Computed values

- individual F atom on the (111) surface of Au: transition-state theory on PBEsol with r2SCAN+rVV10's prefactor (remark: the same calculation in r2SCAN+rVV10 missed its lab check on barriers) rate per path of hopping in the easiest direction (25 °C) 1.7e+11 s⁻¹
- α-quartz silicon dioxide (P3221, No. 154), Ga incorporated on the Si sublattice neighboring Ge incorporated on the Si sublattice, charge +1, spin 1, about C1 symmetry, nucleus: O with 1 Si at 1.61 Å and 1 Ga at 1.74 Å, 2.82 Å from the atom with the most spin: HSE06 net p spin on the atom (in its PAW sphere) 0.070 electrons